{"formula": "HCOOH(a) → HCOO(a) + H(a) on the Mo(321) surface with a preadsorbed iodine density of 5.4 atoms/nm²", "case": "simulation cell of 1.11 nm² in the surface plane", "xc": "r2SCAN+rVV10//rev-vdW-DF2", "remark": "the same calculation in rev-vdW-DF2 missed its lab check on clean surfaces' barriers; any barrier to entering the layer is left out", "energy of the activated complex relative to the reactant in the gas phase [eV]": -0.41}
{"formula": "HCOOH(ads) → CHOH(ads) + O(ads) on Me-amd-precovered (2.5 nm⁻²) Ir(111)", "case": "1.61 nm² cell, Me-amd: N,N'-dimethylacetamidinate", "xc": "optB88-vdW//rev-vdW-DF2", "remark": "the same calculation in rev-vdW-DF2 missed its lab check on clean surfaces' barriers; any barrier to entering the layer is left out", "energy of the activated complex relative to the reactant in the gas phase [eV]": 0.08}